Simulation summary

ThAsPo2 in Cmcm
functional: r2SCAN+rVV10
density: 9.72 g/cm³
energy above competing phases: 52 meV/atom
cohesive energy: 4.43 eV/atom
states at Fermi level: 0.22 per eV per atom

CaCuAs (calcium copper arsenide) in P6_3/mmc, hexagonal
functional: r2SCAN+rVV10
density: 5.05 g/cm³
energy above competing phases: -86 meV/atom
cohesive energy: 4.08 eV/atom

SrHgBi in P63mc
functional: hybrid DFT (HSE06)
density: 8.25 g/cm³

LaLu5Os2Rh2 intermetallic in P4/mmm, tetragonal
functional: DFT (r2SCAN)
density: 12.34 g/cm³
energy above competing phases: 37 meV/atom
cohesive energy: 5.83 eV/atom
states at Fermi level: 0.55 per eV per atom

PbI4 (lead iodide) in R-3m, rhombohedral
functional: rev-vdW-DF2
density: 4.92 g/cm³
energy above competing phases: 98 meV/atom

KN3 (potassium nitride) in C2/m, monoclinic
functional: DFT (r2SCAN)
density: 1.66 g/cm³
cohesive energy: 3.97 eV/atom
measured: KN3 (I4/mcm): density 2.038 g/cm³

PuCl3 (plutonium chloride) in P6_3/m, hexagonal
functional: DFT (r2SCAN)
density: 5.71 g/cm³
energy above competing phases: -154 meV/atom
cohesive energy: 4.24 eV/atom
measured: density 5.71 g/cm³ (hexagonal, 298 K)

Ga4P4Se3S13 in P1, triclinic
functional: r2SCAN+rVV10
density: 3.05 g/cm³
energy above competing phases: 12 meV/atom

Cs3VS4 (cesium vanadium sulfide) in I-43m, cubic
functional: r2SCAN+rVV10
density: 3.45 g/cm³
energy above competing phases: 82 meV/atom
cohesive energy: 3.82 eV/atom

cubic Al3Ti
functional: DFT (r2SCAN)
density: 3.45 g/cm³
energy above competing phases: 33 meV/atom
cohesive energy: 4.27 eV/atom
states at Fermi level: 0.55 per eV per atom
measured: Al3Ti (I4/mmm): density 3.36 g/cm³

HgGa2Te4 (mercury gallium telluride) in Cmc2_1, orthorhombic
functional: DFT (r2SCAN)
density: 6.15 g/cm³
cohesive energy: 2.53 eV/atom
measured: HgGa2Te4 (I-4): density 6.42 g/cm³ (direct experimental density, not x-ray)

ScTe2O5Cl in P-1
functional: r2SCAN+rVV10
density: 4.39 g/cm³
energy above competing phases: 60 meV/atom
cohesive energy: 4.60 eV/atom